{"formula": "monoclinic ZrO2", "sg": "P21/c", "case": "Ba_Zr defect, charge -1, spin 1/2, about C1 symmetry, nucleus: Zr with 7 O at 2.01 to 2.74 Å, 2.74 Å from the atom with the most spin", "xc": "DD-PBE0 on HSE06 geometries", "remark": "this charge is never the stable one", "CQ(⁹¹Zr) [MHz]": 30.4, "Voronoi spin population of the atom [electrons]": -0.011}
{"formula": "CF4 adsorption on fluorinated bixbyite Y2O3(111), bridging F coverage 3.1 nm⁻²", "case": "non-dissociative adsorption, θ = 0.52 nm⁻²", "xc": "ωB97M-V//r²SCAN+rVV10", "remark": "not checked against measurements", "E_slab+ads − E_slab − E_ads,free [eV]": -0.44}
{"formula": "an O vacancy near the interface of Al2O3 on In-terminated InP(001)", "case": "5.8 Å into the amorphous Al2O3 from interface 2, the lower cation-terminated (001) face of InP against Al2O3, at a site bonded to 3 Al", "xc": "HISS", "remark": "one site in one model; shallow levels aren't counted; a nearby site is lower; a lower state of another sort isn't counted; a lower structure may be missing", "q(EF = E_VBM), InP [e]": 2, "equilibrium charge state with EF at the conduction band edge of InP [e]": 0.00}
{"formula": "Al2 Cu1", "sg": "I4/mcm", "case": "free-standing 1.12 nm thick (101) film, 18 atomic planes, both surfaces ending in Al 0.34 Å above the adjacent Cu plane as cut, ordered Cl overlayer adsorbed on the upper surface at 4.3 atoms nm⁻², current in the [1-1-1] direction at 300 K, from atomic-sphere projections", "xc": "r²SCAN", "layer-resolved ballistic conductance fraction (layer 12 from the top, Al plane) [%]": 3.8, "layer-resolved ballistic conductance fraction (layer 13 from the top, Al plane) [%]": 3.1, "layer-resolved ballistic conductance fraction (layer 14 from the top, Cu plane) [%]": 9.2, "layer-resolved ballistic conductance fraction (layer 15 from the top, Al plane) [%]": 3.4, "layer-resolved ballistic conductance fraction (layer 16 from the top, Al plane) [%]": 3.4, "layer-resolved ballistic conductance fraction (layer 17 from the top, Cu plane) [%]": 8.4}
{"formula": "the gas-phase silylation Al(CH3)2Cl + Si2Cl6 → Al(SiCl3)(CH3)Cl + SiCl3CH3", "xc": "PW6B95-D3(BJ)//ωB97X-D3(BJ)", "remark": "not checked against measurements", "enthalpy of reaction at 298 K [kJ mol⁻¹]": -22.7}
{"formula": "pristine iridium (111) substrate", "case": "Cl atom (bonded to W, and to Ir of the surface; Cl-W 2.78 Å, Cl-surface Ir 2.38 Å) of intact adsorbed WOCl4, at a coverage of 0.98/nm²", "xc": "PBEsol ΔSCF on r²SCAN+rVV10 geometries", "remark": "not checked against measurements; partly dissociated, with a bond stretched by over 18%; at best metastable, as a reacted form is lower", "Cl 2p3/2 binding energy shift relative to Cl bonded to W in gas-phase WOCl4 (work function of the adsorbate-free surface added) [eV]": -2.53}
{"formula": "amorphous 2:3:1 indium-gallium-zinc oxide", "case": "O atom (bonded to 1 Ga and 3 Zn; 3.12 Å from the defect) at an O vacancy holding one H (charge +1; as H on metal; the missing O was bonded to 2 Ga and 1 Zn; nearest metals Ga at 1.7 Å, Ga at 1.7 Å, Zn at 2.6 Å, Ga at 3.5 Å and Zn at 3.5 Å)", "xc": "r²SCAN", "remark": "such values missed their lab check; a learned potential made the glass; includes a lasting rearrangement of the glass", "¹⁷O quadrupolar coupling constant C_Q [MHz]": 2.66, "electric field gradient asymmetry parameter": 0.87}
{"formula": "α-cristobalite SiO2(101) with 4.9 single silanols per nm²", "case": "reaction O-AlEt2* + OH → O-AlEt(CH2CH2)* + H2O (hydrogen abstraction by a radical; following O-H* + AlEt3 → O-AlEt2* + C2H6; the grafted Al is bonded to one O and one OH of the surface), 1.63 nm² cell", "xc": "HSE06-D3(BJ)//r²SCAN+rVV10", "remark": "not checked against measurements", "energy of the separated products relative to the separated reactants [eV]": -0.95, "ΔE (separated reactants → adsorbed products, before desorption) [eV]": -1.39, "energy cost of releasing the product molecule from the surface into the gas phase [eV]": 0.44}
{"formula": "amorphous GaZnO_x (Ga/Zn = 1/5)", "case": "O atom (bonded to 4 Zn; 3.00 Å from the defect) at an O vacancy holding one H (charge +1; as H on metal; the missing O was bonded to 1 Ga and 2 Zn; nearest metals Ga at 1.8 Å, Zn at 1.9 Å, Zn at 2.4 Å, Zn at 3.3 Å and Zn at 3.6 Å)", "xc": "r²SCAN", "remark": "not checked against measurements; a learned potential made the glass; without the cell's charged background, about 0.2 eV higher per unit of positive charge; with the core hole its sign may differ", "O 1s BE shift (initial state only) vs. mean O BE of the defect-free film [eV]": 0.27, "ΔEB(O 1s, initial state) with respect to the same site in the defect-free cell [eV]": 0.53}
{"formula": "c-Si", "case": "nearest-neighbor Bi_Si–Bi_Si pair, μ_tot(q = +2) = 0 μB, μ_tot(q = +1) = 1 μB", "xc": "HSE", "remark": "one charge is never the lowest (negative U); the pair isn't bound at some charges; depends on the cell's size; such barriers missed their lab check, and real ones can be far lower", "Marcus activation energy for electron capture by the defect in charge state +2 [eV]": 1.93}
{"formula": "monoclinic Ga2O3", "case": "nearest-neighbor Ca_Ga–Zn_Ga pair, most stable configuration of each charge state", "xc": "DD-r²SCAN", "remark": "not checked against measurements", "ΔV_rel (q = -1, EF = EV) [Å³]": 15.6, "relaxation volume ΔV_rel of the -1 charge state, Fermi energy at the conduction band edge [Å³]": 8.4}
{"formula": "amorphous 3:2:1 indium-gallium-zinc oxide", "case": "In atom (bonded to 5 O; 3.88 Å from the defect) at an O vacancy with one H 2.8 Å away (charge -1; as H on metal; the missing O was bonded to 4 In; the metals nearest to the vacant site are In at 1.7 Å, In at 2.0 Å, In at 2.2 Å, In at 2.4 Å and Ga at 3.4 Å)", "xc": "r²SCAN", "remark": "not checked against measurements; a learned potential made the glass; it may ionize in a larger cell; metals trap two of the electrons, and in HSE06 such forms are almost never as stable as charge +1; without the cell's charged background, about 0.2 eV higher per unit of positive charge; with the core hole its sign may differ", "In 1s BE shift (initial state only) vs. mean In BE of the defect-free film [eV]": -0.26, "ΔEB(In 1s, initial state) with respect to the same site in the defect-free cell [eV]": -0.01}